Calculated properties

Crystal & System & Functional & Remark & Result \\
\hline
adsorbate-free Y₂O₃(111) (bixbyite) & ligand transfer O* + BF3 → O-BF2* + F*, which hands F to a top Y atom (originally bonded to 5 O), 1.94 nm² cell & transition-state theory on r2SCAN+rVV10 & not checked against measurements; the ligand ends on another atom & log10 of the rate constant of crossing the barrier in s⁻¹ (from the adsorbed state, 150 °C) 8.0; log10 of the rate constant of crossing the barrier in s⁻¹ (from the adsorbed state, 250 °C) 9.1; log10 of the rate constant of crossing the barrier in s⁻¹ (from the adsorbed state, 350 °C) 9.9 \\
amorphous Si2N2O with 1.7 NH2, 3.4 OH and 3.4 NH per nm² & etch step (*NH)(*O)SiF2 + HF(g) + NH3(g) → (*NH)SiF3 + *OH + NH3(g) (HF breaking the Si-O back bond, with NH3 as the proton's relay; once the site has reacted with 1 HF), at the Si that starts bonded to F at 1.58, F at 1.60, O at 1.62 and N at 1.68 Å, whose 1.62 Å bond breaks, 1.18 nm² cell & transition-state theory on r2SCAN+rVV10 & this method missed its lab check on barriers; a higher saddle may lie on the way; a proton is already shared or passed in the adsorbed state; its edge-sharing tetrahedra may be unusually reactive; one patch of a glass that a learned potential made; one site of one small amorphous model; the surface is metastable, as it has a lower form & log10 of the rate constant of crossing the barrier in s⁻¹ (from the adsorbed state, 25 °C) -17.7; log10 of the rate constant of crossing the barrier in s⁻¹ (from the adsorbed state, 250 °C) -5.3; log10 of the rate constant of crossing the barrier in s⁻¹ (from the adsorbed state, 600 °C) 1.3 \\